Compound, System, Functional, Remark, Reacting Hf-O distance at the transition state [Å], Reacting Cl-Si distance at the transition state [Å], Reacting Hf-Cl distance at the transition state [Å], Reacting O-Si distance at the transition state [Å]
amorphous SiO2 surface with an OH density of 4.1 nm⁻², "reaction [CHO2]* + HfCl4 → Cl* + [CHO2]HfCl3 at a full inhibitor layer of HCOOH (bound by HCOOH + OH* → CHO2* + H2O; 4.1 per nm²), less one molecule per cell,, 1.45 nm² cell", r²SCAN+rVV10, an unconfirmed saddle; one patch of a glass that a learned potential made; the slab has a lower form, 2.43, 2.54, 2.53, 1.76